First-principles data

Stillinger-Weber (force field) gives Hg2Zn3S4Se (R3m) (remark: without LO-TO splitting) an ω_max(Γ) of 452 cm⁻¹.
r²SCAN predicts that Fr2CsCuF6 (Fm-3m) (remark: without LO-TO splitting) has an ω_max(Γ) of 493 cm⁻¹.
HSE predicts that Ru3Ti2Ta (P4/mmm, tetragonal) (remark: without LO-TO splitting) has an ω_max(Γ) of 338 cm⁻¹.
GGA-PBEsol gives Ga2AlLa3Mg3Si3 (C2, monoclinic) (remark: without LO-TO splitting) an ω_max(Γ) of 352 cm⁻¹.
HISS+SOC gives TaPt2 (I4/mmm) (remark: without LO-TO splitting) an ω_max(Γ) of 188 cm⁻¹.
GGA-PBEsol gives TiNbZn2 (P4/mmm) (+1% uniaxial strain along [100]) (remark: without LO-TO splitting) an ω_max(Γ) of 292 cm⁻¹.
GGA-PBEsol gives ZnPbF6 (R-3) (remark: without LO-TO splitting) an ω_max(Γ) of 492 cm⁻¹.
PET-OMAD-S (machine-learned potential) predicts that In3Na3SeS5 (P31m, trigonal) (at 2 GPa) (remark: without LO-TO splitting) has an ω_max(Γ) of 282 cm⁻¹.
GGA-PBEsol predicts that PdSr2H4 (I4/mmm, tetragonal) (remark: without LO-TO splitting) has an ω_max(Γ) of 1760 cm⁻¹.
SevenNet-0 (machine-learned potential) predicts that MnSr2O3 (Immm, orthorhombic) (+1% uniaxial strain along [010], other dimensions held) (remark: without LO-TO splitting) has an ω_max(Γ) of 416 cm⁻¹.
r²SCAN gives In7PAs6 (R3m, rhombohedral) (at 6 GPa) (remark: without LO-TO splitting) an ω_max(Γ) of 348 cm⁻¹.
HSE gives VNi5 (Cmmm) (remark: without LO-TO splitting) an ω_max(Γ) of 293 cm⁻¹.
r²SCAN gives ordered Mg0.25Cd0.75Se (R3m, rhombohedral) (remark: without LO-TO splitting) an ω_max(Γ) of 297 cm⁻¹.
PET-MAD-S 1.6 (machine-learned potential) predicts that Rb2AuI (Cmcm) (remark: without LO-TO splitting) has an ω_max(Γ) of 105 cm⁻¹.
HSE predicts that LaIrGa5 (P4/mmm) (remark: without LO-TO splitting) has an ω_max(Γ) of 228 cm⁻¹.
PET-OMat-S (machine-learned potential) predicts that AlAu2Y (Fm-3m, cubic) (on the lattice of YAu2In) (remark: without LO-TO splitting) has an ω_max(Γ) of 153 cm⁻¹.
r²SCAN gives SnAlLa (P-6m2, hexagonal) (remark: without LO-TO splitting) an ω_max(Γ) of 309 cm⁻¹.
rVV10 predicts that Ti2SSe2Te (P3m1) (remark: without LO-TO splitting) has an ω_max(Γ) of 321 cm⁻¹.
MACE-MPA-0 (machine-learned potential) predicts that ordered Mg0.5Zn0.5ThN2 (Pmm2, orthorhombic) (remark: without LO-TO splitting) has an ω_max(Γ) of 542 cm⁻¹.
r²SCAN predicts that Ga2Al3N5 (R3m) (-1.2% biaxial strain in the (0001) plane) (remark: without LO-TO splitting) has an ω_max(Γ) of 865 cm⁻¹.
r²SCAN predicts that RhAgCs2Cl6 (P-3m1, trigonal) (-1% biaxial strain in the (10-10) plane) (remark: without LO-TO splitting) has an ω_max(Γ) of 298 cm⁻¹.
optB88-vdW gives Sn2LiI5 (C2, monoclinic) (remark: without LO-TO splitting) an ω_max(Γ) of 203 cm⁻¹.
DFT-LDA gives Sc2PBi (P6_3/mmc, hexagonal) (remark: without LO-TO splitting) an ω_max(Γ) of 344 cm⁻¹.
r²SCAN gives Rb2TeO3 (P321) (+0.75% biaxial strain in the (0001) plane) (remark: without LO-TO splitting) an ω_max(Γ) of 766 cm⁻¹.
r²SCAN gives Ga2ScZr6N3 (C2/m, monoclinic) (remark: without LO-TO splitting) an ω_max(Γ) of 520 cm⁻¹.
DFT-LDA predicts that CrCu2S4 (I-42m, tetragonal) (at 2 GPa) (remark: without LO-TO splitting) has an ω_max(Γ) of 494 cm⁻¹.
r²SCAN predicts that Li2GaAlO4 (I-4) (remark: without LO-TO splitting) has an ω_max(Γ) of 736 cm⁻¹.
GGA-PBEsol predicts that Sn2NiCo2 (R3m, rhombohedral) (remark: without LO-TO splitting) has an ω_max(Γ) of 237 cm⁻¹.
GGA-PBEsol gives Fe5Ni (P2/m, monoclinic) (remark: doubtful; without LO-TO splitting) an ω_max(Γ) of 299 cm⁻¹.
PET-OMat-S (machine-learned potential) gives Rh3Nb2Mg (P4/mmm, tetragonal) (remark: without LO-TO splitting) an ω_max(Γ) of 291 cm⁻¹.
MEAM (force field) predicts that FePd (I41/amd) (+0.5% biaxial strain in the (001) plane) (remark: without LO-TO splitting) has an ω_max(Γ) of 206 cm⁻¹.
GGA-PBEsol gives SnSrTe2 (Cm, monoclinic) (remark: without LO-TO splitting) an ω_max(Γ) of 143 cm⁻¹.